Calculated properties

compound; symmetry; case; theory; remark; result
monoclinic HfO2; P21/c; interstitial Cu, in the lowest form on its migration path; r²SCAN; not checked against measurements; "lowest eigenvalue of the elastic dipole tensor in charge state +1, with the Fermi level at the VBM (positive for lattice expansion) 3.8 eV; elastic dipole P_mid (intermediate eigenvalue, positive for outward expansion of the crystal), charge +1, EF = VBM 7.2 eV; P_max(q = +1, EF = E_VBM), largest eigenvalue of the elastic dipole tensor (positive = expansion) 13.4 eV"
InGaZnO4; P2/m; interstitial H next to interstitial O, with its cations ordered, in its lowest form at each charge; r²SCAN; "the pair may not be bound; the supercell may bias an open shell's anisotropy; not checked against measurements"; "lowest eigenvalue of the elastic dipole tensor in charge state +2, with the Fermi level at the VBM (positive for lattice expansion) 11.1 eV; elastic dipole P_mid (intermediate eigenvalue, positive for outward expansion of the crystal), charge +2, EF = VBM 15.2 eV; P_max(q = +2, EF = E_VBM), largest eigenvalue of the elastic dipole tensor (positive = expansion) 36.8 eV"
alpha-Al₂O₃; R-3c; Ptᵢ, lowest formation energy configuration for each q; r²SCAN; not checked against measurements; "lowest eigenvalue of the elastic dipole tensor in charge state +2, with the Fermi level at the VBM (positive for lattice expansion) 18.7 eV; elastic dipole P_mid (intermediate eigenvalue, positive for outward expansion of the crystal), charge +2, EF = VBM 23.7 eV; P_max(q = +2, EF = E_VBM), largest eigenvalue of the elastic dipole tensor (positive = expansion) 58.5 eV"
monoclinic ZrO₂; -; Agᵢ, in the lowest-energy configuration along its migration path; r²SCAN; "a rival form or path lies close; not checked against measurements"; "lowest eigenvalue of the elastic dipole tensor in charge state +1, with the Fermi level at the VBM (positive for lattice expansion) 7.5 eV; elastic dipole P_mid (intermediate eigenvalue, positive for outward expansion of the crystal), charge +1, EF = VBM 14.3 eV; P_max(q = +1, EF = E_VBM), largest eigenvalue of the elastic dipole tensor (positive = expansion) 17.9 eV"
4H-SiC; P6₃mc; Rhᵢ, lowest formation energy configuration for each q; r²SCAN; "the spin is unsure; not checked against measurements"; "lowest eigenvalue of the elastic dipole tensor in charge state +1, with the Fermi level at the VBM (positive for lattice expansion) 15.3 eV; elastic dipole P_mid (intermediate eigenvalue, positive for outward expansion of the crystal), charge +1, EF = VBM 24.7 eV; P_max(q = +1, EF = E_VBM), largest eigenvalue of the elastic dipole tensor (positive = expansion) 24.7 eV"
wurtzite GaN; -; Cu_Ga, lowest formation energy configuration for each q; HSE06; not checked against measurements; "lowest eigenvalue of the elastic dipole tensor in charge state +1, with the Fermi level at the VBM (positive for lattice expansion) -0.5 eV; elastic dipole P_mid (intermediate eigenvalue, positive for outward expansion of the crystal), charge +1, EF = VBM 1.7 eV; P_max(q = +1, EF = E_VBM), largest eigenvalue of the elastic dipole tensor (positive = expansion) 1.7 eV"
β-Si₃N₄; -; Pt_Si, lowest formation energy configuration for each q; r²SCAN; "the supercell may bias an open shell's anisotropy; not checked against measurements"; "lowest eigenvalue of the elastic dipole tensor in charge state +1, with the Fermi level at the VBM (positive for lattice expansion) 1.8 eV; elastic dipole P_mid (intermediate eigenvalue, positive for outward expansion of the crystal), charge +1, EF = VBM 10.1 eV; P_max(q = +1, EF = E_VBM), largest eigenvalue of the elastic dipole tensor (positive = expansion) 19.0 eV"
β-Ga₂O₃; C2/m; P_Ga, lowest formation energy configuration for each q; DD-r2SCAN; not checked against measurements; "lowest eigenvalue of the elastic dipole tensor in charge state +2, with the Fermi level at the VBM (positive for lattice expansion) -5.1 eV; elastic dipole P_mid (intermediate eigenvalue, positive for outward expansion of the crystal), charge +2, EF = VBM -3.9 eV; P_max(q = +2, EF = E_VBM), largest eigenvalue of the elastic dipole tensor (positive = expansion) -0.4 eV"
ordered Hf₀.₅Zr₀.₅O₂; Pc; Ag_Hf, ordered alloy, lowest-energy configuration for each charge state; HSE06; not checked against measurements; "lowest eigenvalue of the elastic dipole tensor in charge state -3, with the Fermi level at the VBM (positive for lattice expansion) 10.7 eV; elastic dipole P_mid (intermediate eigenvalue, positive for outward expansion of the crystal), charge -3, EF = VBM 20.9 eV; P_max(q = -3, EF = E_VBM), largest eigenvalue of the elastic dipole tensor (positive = expansion) 23.5 eV"
wurtzite AlN; -; C_N-O_N associate, lowest formation energy configuration for each q; DD-r2SCAN; "the pair may not be bound; not checked against measurements"; "lowest eigenvalue of the elastic dipole tensor in charge state +2, with the Fermi level at the VBM (positive for lattice expansion) -2.6 eV; elastic dipole P_mid (intermediate eigenvalue, positive for outward expansion of the crystal), charge +2, EF = VBM 3.4 eV; P_max(q = +2, EF = E_VBM), largest eigenvalue of the elastic dipole tensor (positive = expansion) 14.7 eV"
Nb; Im-3m; Ge_Nb-V_Nb associate, in the lowest-energy configuration along its migration path; RPBE; the same calculation in PBEsol missed its lab check; "P_min, lowest principal value of the elastic dipole tensor Pij (P > 0 for expansion) -12.7 eV; intermediate principal elastic dipole component (sign convention: positive = expansive) -12.7 eV; elastic dipole tensor, max. principal value (> 0 for expansion) -10.2 eV"
Si-I; -; Nᵢ, lowest formation energy configuration for each q; DD-r2SCAN; -; "lowest eigenvalue of the elastic dipole tensor in charge state +1, with the Fermi level at the VBM (positive for lattice expansion) -8.4 eV; elastic dipole P_mid (intermediate eigenvalue, positive for outward expansion of the crystal), charge +1, EF = VBM 6.0 eV; P_max(q = +1, EF = E_VBM), largest eigenvalue of the elastic dipole tensor (positive = expansion) 13.8 eV"